Simulation summary

At the TASK level, vacant N site near the junction of Si2N2O with the (001) surface of Si (distance to interface 2 = 0.7 Å, in a-Si2N2O, Si coordination number 3) (remark: one site in one model; the defect moves or rebonds away from this site; the same calculation in HSE06 missed its lab check) shows a U_eff = E(q+1) + E(q−1) − 2E(q) at q = 0 of -0.23 eV.
According to RPBE//rev-vdW-DF2, the reaction CH3NC(CH2)NCH3(a) → CH3NC(CH2)NCH2(a) + H(a) on RhSi(011) in the MnP structure with Si termination (axes b < a < c) has an E_a from the adsorbed reactant of 1.16 eV.
According to PBE0-D3(BJ)//ωB97X-D3(BJ), the homogeneous gas reaction in which Co(CO)3 oxidatively adds Si2H6 to afford Co(SiH3)2(CO)3 (remark: the same calculation in ωB97M-V missed its lab check on activation energies) has an activation enthalpy at 298 K relative to the separated reactants on the doublet surface of -28.7 kJ/mol.
At the transition-state theory on rev-vdW-DF2//r²SCAN+rVV10 level, MoO2Cl2 adsorbed on a full inhibitor layer of pivalic acid (bound by tBuCOOH + OH* → C5H9O2* + H2O; 3.6 per nm²), less one molecule per cell, on amorphous Al2O3 film surface with an areal OH density of 7.2/nm² (lateral cell area 1.11 nm², under 10 Pa of gas) (remark: not checked against measurements; one patch of a glass that a learned potential made; the slab has a lower form; with estimated vibrations) shows a log10 of the equilibrium site occupancy (fraction of sites) by the intact molecule at 400 °C, neglecting reactions of -7.4.